Simulation summary

MgAlBF8 [Cm] by r2SCAN+D3(BJ) (remark: doubtful) → excess enthalpy over a mechanical mixture of C2/m MgB2F8 and C2/m MgAl2F8 9.573 meV per atom